crystal; space group; functional; result
MgAu2F8; No. 82; r2SCAN; "average Bader volume of Mg 5.1 Å³; average Bader volume of Au 18.3 Å³; average Bader volume of F 13.6 Å³"
RaTl3; No. 194; r2SCAN; "number of electrons in occupied 6s states per Tl atom 1.6; Tl 6s-band center vs. EF (occupied states) -5.96 eV; number of electrons in occupied 6p states per Tl atom 2.0; Tl 6p-band center vs. EF (occupied states) -2.27 eV"
LaMgIn6; No. 123; r2SCAN; "σ_abs/V for a small spherical nanoparticle in water at λ = 400–700 nm 12 μm²/μm³; σ_abs/V for a small spherical nanoparticle in water at λ = 700–1350 nm 2.0 μm²/μm³"
ScAl2CON; No. 166; r2SCAN; "B/G ratio 1.43; longitudinal elastic wave velocity (vl) 10.3 km s⁻¹; vt 6.19 km s⁻¹; Debye sound velocity vD 6.85 km s⁻¹; Debye temperature (ΘD) 914 K; minimal lattice thermal conductivity (k_min) 2.5 W/m·K"
Rb2ZrTiS5; No. 36; HSE06; computed electronic band gap 2.60 eV
Y7RuBr12; No. 148; r2SCAN; "Curie temperature TC 39 K; TMF 65 K; Curie-Weiss temperature θCW 28 K; spin-wave bandwidth 216 meV"
Sr3FeN3; No. 63; r2SCAN; "energy above the hull (EAH) 55 meV/atom; atomisation energy per atom 4.24 eV per atom; density 4.76 g/cc"
Cu3SeS; No. 40; HSE06; computed electronic band gap 0.00 eV